Simulation summary

When tin vanadium oxide (SnV₂O₇) (Pa3̄) is calculated with r2SCAN with spin–orbit coupling, the k-linear conduction-band spin-splitting coefficient is 0.00 eV Å.